Calculated properties

We ran PBEsol on HSE06 geometries on N on O's site in bixbyite In2O3 [Ia-3] (charge 0, spin 1/2, about C1 symmetry) and found that its sum of In atomic spin populations is 0.01 electrons, its sum of N atomic spin populations is 0.72 electrons and its sum of O atomic spin populations is 0.27 electrons.